Simulation summary

formula	symmetry	system	method	substitutional energy [eV]
Zn3Pt12Nb	P4/mmm, tetragonal	Au_Pt (site 1 of 5), 1 in 24	PET-MAD-S 1.6 (machine-learned potential)	1.16
CdZn2S3	R3m	Hg substituting for Zn (site 1 of 2), 1 in 8	PET-OMat-S (machine-learned potential)	1.42
Cu4PdSr2Sb3	C222, orthorhombic	Bi_Sb (4-fold site), 1 in 9	PBEsol	0.54
hexagonal WC	-	Fe_W, 1 in 18	HSE06	3.84